First-principles data

r2SCAN+rVV10 predicts that SrCoSb$_2$ in P2$_1$/m has a 3d-projected electron count per Co site in the occupied bands of 7.9, an occupied Co 3d band centre relative to E$_F$ of -2.27 eV, a 5s-projected electron count per Sb site in the occupied bands of 1.7, an occupied Sb 5s band centre relative to E$_F$ of -9.42 eV, a 5p-projected electron count per Sb site in the occupied bands of 3.9 and an occupied Sb 5p band centre relative to E$_F$ of -2.79 eV.
r2SCAN+rVV10 predicts that BaCeP$_2$ in R-3m has a 5p-projected electron count per Ba site in the occupied bands of 6.0, an occupied Ba 5p band center relative to the valence band maximum of -12.51 eV, a 5d-projected electron count per Ce site in the occupied bands of 2.3, a 4f-projected electron count per Ce site in the occupied bands of 1.0, an occupied Ce 4f band center relative to the valence band maximum of -0.41 eV and a 3p-projected electron count per P site in the occupied bands of 4.1.